Calculated properties

According to r2SCAN, Ga2MnPt3 (space group P-3m1) (remark: not the ground state; without LO-TO splitting) has a maximum zone-center phonon frequency (no LO-TO splitting) of 218 cm-1.
According to PBEsol, BrClH2O2PbSr (space group Cm) has a m_e* of 0.68 m_0.
According to revM06, S2Ti (space group Pbca) has a calculated lowest direct bandgap of 2.749 eV.
At the SG4 level, 3R-AgAlO2 (under +3% shear between [0001] and [11-20]) shows a calculated lowest direct bandgap of 2.832 eV.